Simulation summary

With rev-vdW-DF2, we obtain for cyclo[CH(SiI2)CHCHCHCH](ads) → cyclo[CH(SiI)CHCHCHCH](ads) + I(ads) on Si-terminated ZrSi2(021), axes ordered c < a < b (remark: the saddle is mainly another motion than the bond's breaking) a r(I···Si) of the scissile bond in the transition structure of 2.60 Å, a magnitude of the TS imaginary frequency with the slab atoms held fixed of 65 cm⁻¹, a transition-state net Bader charge of the adsorbate of -1.02 e and a zero-point energy correction to the forward activation energy of -0.03 eV.